DFT results

Q: What does PBE+D3(BJ) give for Li₂Ga₂SSe₃ [P3m1, trigonal]?
A: The volume is 19.9 Å³/atom.

Task: estimate the SevenNet-l3i5 (machine-learned potential) result for delafossite AgRhO₂ [R-3m, rhombohedral].
Answer: volume 13.4 Å³/atom